Simulation summary

formula; symmetry; method; remark; highest optical phonon frequency at Γ [cm^-1]
tetragonal Zr2AgAl; I4/mmm; GGA-PBEsol; without LO-TO splitting; 300
orthorhombic SrCa2Te3; Immm; LDA; without LO-TO splitting; 189
Mg4La2IrRh; Amm2; GGA-PBEsol; without LO-TO splitting; 270
tetragonal MgHfNi2Bi2; I-42d; PET-OMat-S+D3(BJ) (machine-learned potential); without LO-TO splitting; 245